Computed values

Task: estimate the DFT-r2SCAN result for RhPt₃Zn (No. 63).
Answer: interband ε_2 averaged over 800–2500 nm 66